| crystal | system | functional | remark | energy of the transition state with respect to the separated reactants [eV] | transition-state energy relative to the adsorbed state [eV] |
|---|---|---|---|---|---|
| amorphous SiO2 with 4.1 OH per nm² | reaction [CH2O3S]H* + RuO4 → [CH2O3S]ORuO2(OH)* at a full inhibitor layer of methanesulfonic acid (bound by MeSO3H + OH* → CH3SO3* + H2O; 3.4 per nm²), less one molecule per cell,, 1.45 nm² cell | rev-vdW-DF2//r2SCAN+rVV10 | not checked against measurements; an unconfirmed saddle; one patch of a glass that a learned potential made; the slab has a lower form | 0.97 | 1.45 |